DFT results

According to r2SCAN+rVV10, Ga$_{Bi}$ in BiSbTe$_3$ (space group P2/m) (alloy with an ordered atomic arrangement) has a net atomic charge of Ga from Bader analysis, defect charge state 0 of 0.67 e, a net atomic charge of Ga from Bader analysis, defect charge state -1 of 0.53 e and a net atomic charge of Ga from Bader analysis, defect charge state -2 of 0.39 e.